With r2SCAN ΔSCF on r2SCAN+rVV10 geometries, we obtain for a surface Zr atom (bonded to 6 O, and to N of the adsorbate; 1.3 Å below the adsorbate-free surface's top heavy atom) beside intact adsorbed SiH(NMe2)3 on OH-terminated m-ZrO2(-111) (4.5 bridging OH nm⁻²) (adsorbed at an areal density of 0.75/nm²) (remark: its lab check passed, but had no case like this; a bond of the surface opens; less sure for a transition metal in a compound) a Zr 3d5/2 core-level shift with respect to the substrate line of 0.19 eV, an initial-state Zr 3d5/2 chemical shift referenced to the substrate signal of 0.22 eV and a relaxation contribution to the Zr 3d5/2 chemical shift with respect to the substrate peak of -0.03 eV.